Formula	Symmetry	System	Method	Remark	Result
Pd3Zn3SnGe	Pm	+1.2% biaxial strain in the (001) plane	PET-OMat-S (machine-learned potential)	-	volume 16.2 Å³/atom
Mo3Ag	Pm-3n, no. 223	-	SCAN	doubtful: it includes the strain energy of another functional's geometry	energy of formation 0.43 eV/atom
HfZr2NbS8	Pmm2, no. 25	-	DFT (PBEsol)	-	calculated band gap 0.00 eV
HfZrTi2O8	Pmm2, no. 25	shear strain of +4.5% between the [001] and [010] directions	WC	-	calculated band gap 2.14 eV